Computed values

Be2Sn2AsP3 (space group C2) by HSE06 with spin-orbit coupling => computed band gap 1.4 eV
Al8IrY2(113) (space group #123) by r2SCAN => work function 4.2 eV
SnNi2Tb2 (space group #127) by r2SCAN+rVV10 => shear modulus 39 GPa, Young's modulus 104 GPa
AlSiO3 (space group #162) by HSE06 => computed band gap 6.8 eV
Nb4O5 (space group #137) by r2SCAN+rVV10 => shear modulus 128 GPa, Young's modulus 328 GPa
V5Ge3(411) (space group #140) by r2SCAN => work function 4.3 eV
Bi2O2Se (space group I4/mmm) by r2SCAN => shear modulus 27 GPa, Young's modulus 74 GPa [observed: Young's modulus 59.9 GPa]
AlB2-type TaB2 by r2SCAN => energy of formation -0.7 eV per atom [observed: formation enthalpy -0.7227 eV/atom (hexagonal, 298 K)]